Calculated properties

[r2SCAN+SOC] C16H18 in C2/c: valence spin splitting = 0.00 meV, valence spin splitting coefficient α = 0.00 eV Å, conduction spin splitting = 0.00 meV, conduction spin splitting coefficient α = 0.00 eV Å
[r2SCAN+SOC] tetragonal Cs1 F8 Li1 U1 in I-4, No. 82: valence spin splitting = 33 meV, valence spin splitting coefficient α = 0.14 eV Å, conduction spin splitting = 14 meV
[r2SCAN+SOC] monoclinic Ge1 Sn1 Sr2 Te4 in P2/m, No. 10: valence spin splitting = 0.00 meV, valence spin splitting coefficient α = 0.00 eV Å, conduction spin splitting = 0.00 meV, conduction spin splitting coefficient α = 0.00 eV Å
[r2SCAN+SOC] monoclinic PdC10N2H10Cl4 in C2/m, No. 12: valence spin splitting = 0.00 meV, valence spin splitting coefficient α = 0.00 eV Å, conduction spin splitting = 0.00 meV, conduction spin splitting coefficient α = 0.00 eV Å